Simulation summary

## Sc$_{6}$Mg$_{6}$ReAu$_{11}$Sn$_{12}$ in Pm, no. 6
DFT (r2SCAN) results
shear modulus: 35 GPa
E-modulus: 92 GPa

## CaPtAl in Pnma
DFT (r2SCAN) results
shear modulus: 34 GPa
E-modulus: 91 GPa

## MgTaRu$_{2}$ in Fm$\bar{3}$m, no. 225
DFT (r2SCAN) results
shear modulus: 96 GPa
E-modulus: 251 GPa

## Ti$_{3}$Cr$_{2}$Si$_{3}$ in C2/m, no. 12
DFT (r2SCAN) results
shear modulus: 93 GPa
E-modulus: 224 GPa

## perovskite thallium manganese fluoride
r2SCAN+U results
shear modulus: 29 GPa
E-modulus: 78 GPa

## RbLiBa2Th4CO3F12 in Cmme
r2SCAN+rVV10 results
shear modulus: 50 GPa
E-modulus: 129 GPa

## Sc$_{2}$GeC in P6$_{3}$/mmc, no. 194
DFT (r2SCAN) results
shear modulus: 78 GPa
E-modulus: 190 GPa

## Zr3In in I4/mmm
DFT (r2SCAN) results
shear modulus: 52 GPa
E-modulus: 132 GPa